Calculated properties

C2TiZr2 (space group P4/mbm) by WC -> DOS within ~0.2 eV of E_F 0.825 states/eV per atom
Al4Cu5Ta (space group P4/mmm) by rSCAN -> DOS within ~0.2 eV of E_F 0.215 states/eV per atom
NiTa4 (space group I4/m), lattice parameters set to Ta4Pd values by HSE06 -> DOS within ~0.2 eV of E_F 0.837 states/eV per atom
AlTaNi2 (space group P4/mmm) by r2SCAN+rVV10 -> DOS within ~0.2 eV of E_F 0.630 states/eV per atom, average electron speed at the Fermi level 5.091 10⁵ m/s
FeGe2HfMn (space group I-4m2) by LDA -> DOS within ~0.2 eV of E_F 0.653 states/eV per atom, near-E_F spin polarization -33.80 %, isotropic shear modulus μ (Hill approximation) 62.16 GPa, aggregate Young's modulus Y (VRH) 167.6 GPa, elastic modulus C11 245.3 GPa, elastic modulus C12 160.2 GPa
GaNi5Se2 (space group I4/mmm), -3% biaxial strain parallel to (001) by LDA (VWN) -> DOS within ~0.2 eV of E_F 0.472 states/eV per atom
Lu4ZrAg5 (space group P4/mmm), on the lattice of Sc4ZrAg5 by r2SCAN -> DOS within ~0.2 eV of E_F 0.702 states/eV per atom, isotropic shear modulus μ (Hill approximation) 36.41 GPa, aggregate Young's modulus Y (VRH) 99.46 GPa, elastic modulus C11 152.1 GPa, elastic modulus C12 109.7 GPa, elastic modulus C13 110.0 GPa
ordered LaCuAl0.5Ga2.5 (space group Amm2), uniaxial strain ∥ [001]: +2.4%, transverse dimensions constant by PBEsol -> DOS within ~0.2 eV of E_F 0.336 states/eV per atom, energy difference ΔE with respect to the unstrained lattice 4.620 meV/atom, uniaxial tensile stress (negative in compression) 3.120 GPa